Calculated properties

ordered La₂NiZr₀.₅Ti₀.₅O₆ (space group #11) / a learned potential, harmonic, on a structure that the potential relaxed and DFT didn't / minimum optical mode frequency at Γ from a machine-learning force field (MLFF, imaginary modes negative): 76 cm-1 / highest zone-centre mode wavenumber from an ML force field neglecting LO/TO splitting: 776 cm-1 / phonon ω_min over cell-doubling q (ML potential, < 0 if imaginary): 40 cm-1 / wavenumber of the largest imaginary mode from a machine-learned force field (written as negative, 0 if absent): 0 cm-1 / highest phonon wavenumber calculated with a machine-learning force field: 777 cm-1 / first moment of the normalised phonon DOS from a machine-learned potential: 317 cm-1
BiSc₃Sb₂ (space group #63) / r²SCAN / calculated density: 6.13 g cm⁻³ / energy relative to competing phases: 6 meV/atom / cohesive energy: 4.27 eV/atom / density of states at the Fermi level: 0.19 per eV per atom
ordered Zr₀.₅Ti₀.₅O₂ (space group #13) / HSE06 / formation energy: -3.38 eV/atom; vs measured: ZrTiO4 (Pbcn): formation enthalpy -2024.1 kJ/mol (298 K)
ZnNi₂Ti (space group #225) / r²SCAN / calculated density: 7.80 g cm⁻³ / energy relative to competing phases: -16 meV/atom / cohesive energy: 4.28 eV/atom / density of states at the Fermi level: 0.66 per eV per atom
MoCsBr₄ (space group #160) / r²SCAN / shear modulus G: 5 GPa / Young's modulus: 12 GPa
Pb₂GeTa₄O₁₃ (space group #4) / r²SCAN / total magnetic moment per atom: 0.00 μ_B/atom
double perovskite barium magnesium tungstate / r²SCAN / calculated density: 7.20 g cm⁻³ / energy relative to competing phases: -54 meV/atom / cohesive energy: 6.09 eV/atom
CdSiTe₃ (space group #162) / r2SCAN+D4 / shear modulus G: 9 GPa / Young's modulus: 23 GPa
ordered Hg₀.₅Zn₀.₅Se₀.₅S₀.₅ (space group #160) / AMSET without the carriers' screening of phonons (r2SCAN's bands fitted to HSE06's, with spin-orbit coupling) / polar optical phonon (POP) fraction of intrinsic hole scattering at 300 K: 93 % / AMSET p-type PF_best/PF_worst at 300 K and the optimal doping for the best axis: 1.5 / doping-optimised p-type AMSET power factor along the most favourable axis at 300 K: 7.3 μW/(cm K²) / AMSET electrical conductivity at 300 K for a hole concentration of 10¹⁹ cm⁻³: 33 S/cm / hole drift mobility μ computed using AMSET at a carrier density of 10¹⁹ cm⁻³ and 300 K: 20 cm²/Vs
Cu₂Nd₁₄P₆S₇ (space group #194) / r²SCAN / lowest principal plasma energy: 2.30 eV / ω_p,mid/ω_p,max (principal values): 1 / flat-surface absorptance averaged over the solar spectrum: 51 % / daylight transmittance at a film thickness of 10 nm: 76 % / −Re(ε)/Im(ε) at a wavelength of 633 nm: 0.00 / reflectance at 633 nm: 7 %
Zr₃Ga₄O₁₂ (space group #12), (001) face / r²SCAN / E_surf: 1.03 J/m^2
V₄Ta₂O₉ (space group #165) / r2SCANh / calculated minimum direct band gap: 2.02 eV / calculated electronic band gap E_g with SOC included: 1.81 eV / calculated density: 7.17 g cm⁻³ / energy relative to competing phases: 29 meV/atom
Sn₂Ir (space group #225) / r2SCAN+rVV10 / calculated band gap: 0.00 eV; vs measured: band gap 0 eV (a metal, no gap)
B₂CS (space group #122) / r²SCAN / formation energy: -0.23 eV/atom
Al₂HgBa₃O₅Te (space group #198), temperature: 300 / r²SCAN / c-axis phonon thermal conductivity κ_ph at T = 300 K (Boltzmann transport equation, r²SCAN meta-GGA): 1.16 W m-1 K-1
ZrNi2Be3 (space group P6/mmm) / r2SCAN+rVV10 / resistivity–mean free path product: 10.7 10⁻¹⁶ Ω m² / ρ_0λ along the optimal transport axis: 6.7 10⁻¹⁶ Ω m² / ρ × λ (worst-case axis): 15.3 10⁻¹⁶ Ω m² / current spin polarisation (positive for majority spin): -4 %
ZrTeS (space group P21/m), (001) surface / r2SCAN+rVV10 / E_surf: 0.13 J/m^2
Re₂MoTi (space group #160) / r²SCAN / mean atomic volume: 15.0 Å³/atom
MgAs₂Te₄ (space group #166), temperature: 300, bands: hse06, carriers: electrons, doping: 19 / strained cells' stresses (r2SCAN+rVV10) / longitudinal elastic constant supplied to AMSET: 64 GPa
ordered Mg₂.₅Zn₀.₅Sb₂ (space group #156), temperature: 300, bands: hse06, carriers: electrons, doping: 19 / phonons at Γ and the response to a field (r2SCAN) / relative permittivity ε_r (static, AMSET input): 31.6 / effective polar-mode energy E_po: 23 meV
Co₂AgLiO₄ (space group #194) / r2SCAN+U / total magnetic moment per atom: 0.00 μ_B/atom
Pt2AgZn (space group P4/mmm) / r²SCAN / calculated density: 15.41 g cm⁻³ / cohesive energy: 4.25 eV/atom / density of states at the Fermi level: 0.304 per eV per atom
CrF2 (space group P21/c) / r²SCAN / formation energy: -2.70 eV/atom; vs measured: formation enthalpy -757 kJ/mol, or -2.62 eV/atom (298 K)
ScSrSi (space group #129), (001) face / PBEsol / electron work function: 2.22 eV
Be₂Hf₂C₃ (space group #166) / r2SCAN with the coupling to phonons / r2SCAN Sommerfeld coefficient: 1.62 mJ/(mol K²)
BiCa₆S₂ClF₁₀ (space group #107) / HSE06 with spin-orbit coupling / direct–fundamental bandgap difference ΔE_g in HSE06 with SOC: 0.01 eV
CuAu-ordered In₀.₅Ga₀.₅P (space group #115), temperature: 300 / r2SCAN+rVV10 / c-axis phonon thermal conductivity κ_ph at T = 300 K (Boltzmann transport equation, r²SCAN meta-GGA): 50.85 W m-1 K-1
Re₂VTa₂ (space group #107), (103) face / r²SCAN / E_surf: 3.55 J/m^2
AlZnON (space group #33) / r²SCAN / total magnetic moment per atom: 0.00 μ_B/atom
SnPdLi₂ (space group #216) / r²SCAN / B_0: 72 GPa
AlGaHgSiAs₄ (space group #7) / HSE06 / lattice thermal conductivity κ_a at 300 K (Boltzmann transport, HSE06 hybrid functional): 7.31 W m-1 K-1 / κ_L along b at 300 K (BTE, HSE06): 6.17 W m-1 K-1 / HSE06 lattice thermal conductivity κ_lat in the c direction at 300 K from the phonon Boltzmann equation: 5.57 W m-1 K-1 / Λ_50 at 300 K (phonon BTE, HSE06): 360.9 nm / mean phonon thermal conductivity κ_ph at 300 K for isotopically pure material (Boltzmann transport, HSE06): 6.39 W m-1 K-1 / 4ph share of the total scattering rate of heat-carrying phonons at 300 K (HSE06 phonon BTE): 14.6 %
Fe₅O₈ (space group #212) / r2SCAN+U / total magnetic moment per atom: 0.31 μ_B/atom